Crystal; Space group; Case; Method; CBM effective mass [m0]
GaSF; P3m1; at p = 1 GPa; DFT (LDA); 0.26
Li2Si3O7 (lithium trisilicate); Pbcm; -0.8% axial strain in the [100] direction; DFT (r2SCAN); 0.55